Computed values

Cd3Hg2Te7Zn2 in No. 160, +1.5% biaxial strain in the (0001) plane | CHGNet 0.3.0 (machine-learned potential) | ΔE vs. the undeformed cell: 0.689 meV per atom | mean in-plane stress σ∥ (positive = tensile): 0.221 GPa